Crystal, Case, Functional, Remark, Isotropic component of the aluminum-27 hyperfine interaction [MHz], ²⁷Al dipolar hyperfine coupling b (A∥ = a_iso + 2b) [MHz]
AlN, "V_N–Zr_Al, charge 0, spin 1, about Cs symmetry, nucleus: Al with 4 N at 1.87 to 1.90 Å, 5.31 Å from the atom with the most spin, mean of 2 alike", hybrid DFT (HSE06), "rough, as it's sensitive to the k-mesh; the isotropic part lacks core polarization", 5.97, 0.87